Simulation summary

formula	method	remark	standard deviation over samples of the long-range migration barrier from the deepest site (charge +1) [eV]
amorphous indium gallium zinc oxide (In:Ga:Zn = 1:1:4 in atomic ratio) with interstitial hydrogen	HSE06 (relaxed in HSE06)	a learned potential made the glass; the activation energy is too high, to judge by measurements	0.11
amorphous indium gallium magnesium oxide (In:Ga:Mg = 1:1:1 in atomic ratio) with interstitial hydrogen	HISS	a learned potential made the glass; the activation energy is too high, to judge by measurements on In-Ga-Zn oxides	0.32